First-principles data

At the r²SCAN+rVV10 level, Cs2NaBiBr6 in I4/m shows a density of 4.48 g/cm³, an energy above competing phases of 5 meV/atom and a cohesive energy of 2.98 eV/atom. At the r2SCAN level, LiMgAlSe3 in Cm shows a mean electron effective mass of 0.29 electron masses. According to r2SCAN, Li2GeTeO6 in R3 has an electronic permittivity by r2SCAN of 3.32. According to PBEsol, harmonic, Cs2HgPdCl6 in I4/mmm (element: Cs) has a frequency of the lowest optical phonon at the zone's centre by PBEsol (negative if imaginary) of 29 cm⁻¹, a highest phonon at Γ without the LO shift by PBEsol of 332 cm⁻¹, a lowest phonon among the waves that double the cell (negative if imaginary) by PBEsol of 29 cm⁻¹, a most imaginary phonon (negative, or 0 if there is none) by PBEsol of 0 cm⁻¹, a top of the phonon spectrum by PBEsol of 334 cm⁻¹ and a mean phonon frequency by PBEsol of 119 cm⁻¹. At the HSE06 level, KLi5Se3 in Amm2 shows a calculated band gap of 3.67 eV. At the r2SCAN level, Sr3YbS4 in Pm-3m shows a net magnetic moment of 0.00 μB per atom. According to r2SCAN, marcasite-type RuP2 in Pnnm has a formation energy of -0.69 eV per atom. According to r²SCAN+rVV10, KCaBr3 in Cmcm has a calculated least direct gap of 5.18 eV. According to r2SCAN, MoBeB in P-6m2 has a density of 6.91 g/cm³, an energy above competing phases of -16 meV/atom, a cohesive energy of 5.61 eV/atom and a states at Fermi level of 0.29 per eV per atom. According to the Wannier-Mott model (on r²SCAN's masses and permittivity), Li4CdSb2 in Pmn21 has a radius of the exciton by the Wannier-Mott model of 42.1 Å and a binding energy of the exciton by the Wannier-Mott model of 0.016 eV. At the r2SCAN level, ZrMoTc2 in Fm-3m shows a density of 9.86 g/cm³, an energy above competing phases of 7 meV/atom, a cohesive energy of 6.22 eV/atom and a states at Fermi level of 0.38 per eV per atom. At the r²SCAN+rVV10 level, Cs2RbCoCl6 in Fm-3m shows a calculated band gap of 2.00 eV. At the r2SCAN level, LaGa2Al2 in I4/mmm shows a formation energy of -0.55 eV per atom. According to r²SCAN+rVV10, GeIr2Se3 in R-3 (no spin) has a volume of 17.9 Å³ per atom. At the r²SCAN with independent particles and HSE06's gap level, CsCaTaO4 in R-3 (gap: HSE06, wavelength: 589, thickness: 500) shows an electronic permittivity by independent particles of 2.87. At the an optimally tuned hybrid (PBE-based) level, Li2LaO2(OH) in P21/m shows a tuned share of exact exchange at short range of 24.6 % and a spread of the Wannier function that it's tuned on of 1.57 Å². According to r2SCAN, NaHoGeO4 in Pnma has a density of 5.64 g/cm³ and an energy above competing phases of -35 meV/atom. At the r2SCAN level, CaYO(BO3) in Pnma shows a calculated band gap of 4.95 eV. At the phonons alone in r²SCAN, at 300 K level, ThCu2Si2 in I4/mmm shows a mean free path of electrons at 300 K in r2SCAN of 10.1 nm. At the HSE06 level, AlSbCl6 in P63 shows a calculated least direct gap of 5.21 eV. At the r2SCAN level, LiAg2 in I4/mmm shows a net magnetic moment of 0.00 μB per atom. According to r²SCAN+rVV10, In3Se2Cl5 in R3 has a calculated band gap of 2.61 eV. At the HSE06 level, KIn2F7 in Cmmm shows a calculated band gap of 6.19 eV. According to r2SCAN, Li2CdZnF6 in R-3 has a formation energy of -2.74 eV per atom.